According to LAK on r²SCAN geometries, a Ga atom (bonded to 4 O and 1 H; to 4 O without the defect; 1.87 Å from the defect) at an O vacancy holding two H (charge 0; as two H on metals; the missing O was bonded to 3 Ga; nearest metals Ga at 1.6 Å, Ga at 1.8 Å, Ga at 2.7 Å, Ga at 2.8 Å and Ga at 3.4 Å) in amorphous Ga2O3 (remark: such values missed their lab check; a learned potential made the glass) has a ⁷¹Ga quadrupolar coupling constant C_Q of 25.0 MHz.

At the rev-vdW-DF2//r²SCAN+rVV10 level, the reaction GaMe3 → GaMe2* + Me* (dissociative adsorption) on bare Ru(0001) (1.01 nm² cell) (remark: not checked against measurements; other bonds change too) shows a reaction energy from separated reactants to product of -2.65 eV.

According to DFT (r2SCAN), Si on Hf's site next to interstitial H in monoclinic HfO2 (P21/c) (charge +1, C1 symmetry, atom: the defect's H, with 1 O and 1 Hf as neighbours) has an O-H-Hf angle of 60 degrees, a H···A distance (A = nearest acceptor faced by O–H, here O) of 1.73 Å, a D···A distance (O–H···O, nearest acceptor faced by the bond) of 2.72 Å and an O–H···O bond angle for the closest acceptor that O–H points towards of 176 degrees.

At the DFT (r2SCAN) level, O vacancy near the amorphous Al2O3/amorphous In3GaZn2O8 interface (1.3 Å into the amorphous Al2O3 from interface 1, total charge +1, reaction: H in the O vacancy → the vacancy + H on a nearby anion) (remark: one path at one site in one model; an end point may not be fully relaxed; not checked against measurements) shows an activation energy of the reverse reaction of 1.10 eV.

At the DFT (r2SCAN) level, an O atom (bonded to 1 Ga and 2 Zn; 3.96 Å from the defect) at an O vacancy holding one H (charge +1; as H on metal; the missing O was bonded to 2 Ga and 1 Zn; nearest metals Zn at 2.0 Å, Ga at 2.5 Å, Ga at 3.3 Å, In at 3.6 Å and In at 3.7 Å) in amorphous InGaZnO4 of low density (4.75 g/cm³) (remark: not checked against measurements; a learned potential made the glass; includes a lasting rearrangement of the glass; without the cell's charged background, about 0.2 eV higher per unit of positive charge; with the core hole its sign may differ) shows an O 1s binding energy shift in the initial-state approximation, relative to the O mean in the pristine film of 0.08 eV and an initial-state oxygen 1s core-electron binding energy minus that of the same atom without the defect of -0.14 eV.

At the B3LYP-D4/C-PCM level, the third transition state in the aqueous cleavage of the B-N bond of B(NH2)(OH)-NHB(NH2)2 (a cluster model of boron nitride) by HF2⁻ (3 further explicit waters, etchant at 1 mol/L, associative path; at this point: H transfer) shows a B–N distance to the leaving group of 1.626 Å and a magnitude of the imaginary frequency ν‡ of 639 1/cm.

At the HSE06 on r²SCAN geometries level, a Zn atom (bonded to 5 O at 1.96 to 2.07 Å) in amorphous indium zinc oxide with an atomic In:Zn ratio of 2:1 (defect-free, quenched sample 2) (remark: such values missed their lab check; a learned potential made the glass) shows a nuclear quadrupole coupling constant C_Q of ⁶⁷Zn of -11.2 MHz.

At the r²SCAN+rVV10 level, wurtzite Ga0.75Sc0.25N doped with 8.33% B on the cation sites (stress-free, one quasi-random Ga32Sc12B4N48 cell) shows a volumetric mass density of 5.151 g cm⁻³, an effective polar phonon frequency for E ⊥ c of 526 1/cm and an effective polar phonon frequency along c of 503 1/cm.